Simulation summary

Formula	Case	Theory	Remark	Isotropic HFCC for ¹³C [MHz]	¹³C anisotropic hyperfine parameter b (A∥ = a + 2b) [MHz]
3C-SiC	silicon-site copper, 3C polytype, charge 0, spin 3/2, about Td symmetry, nucleus: C with 3 Si at 1.86 Å and 1 Cu at 2.01 Å, 2.01 Å from the atom with the most spin, mean of 4 alike	r2SCAN on HSE06 geometries	in a test radical the isotropic part was over 25% off the all-electron value	25.0	11.0